Simulation summary

compound; symmetry; system; method; remark; result
Ge₃Cl₂Br₄; P3̄m1; ε_biax = +2.4% in the (0001) plane; DFT (LDA); -; hole effective mass (harmonic mean over directions) 1.193 mₑ
HgGaSe2; I4/mcm; at 8 GPa; DFT-HSE06; -; calculated band-gap energy 0.00 eV
BaGa₂GeO₆; R3̄; -; DFT (LDA); doubtful; hole effective mass (harmonic mean over directions) 2.509 mₑ
SnGeSi2O8; Pm; on the lattice of TiGeSi2O8; DFT-HSE06; -; calculated band-gap energy 4.91 eV
Ti₂Co₂Pd₂GaAl; P4̄m2; -; DFT-PBEsol; -; volume 13.4 Å³ per atom
GeHf₄C₄Sn; I4̄; -; DFT-PBEsol; -; electron band mass 0.64 mₑ
TiCu₂; Cmcm; uniaxially strained by +0.75% along [001]; DFT-PBEsol; -; "density of states within about 0.2 eV of the Fermi energy 0.558 states/eV per atom; strain energy per atom 0.529 meV/atom; axial stress under uniaxial loading (tensile positive) 1.602 GPa"
Al₂PAs; R3m; ε_biax = -0.8% in the (101̄0) plane; DSH; -; calculated band-gap energy 2.14 eV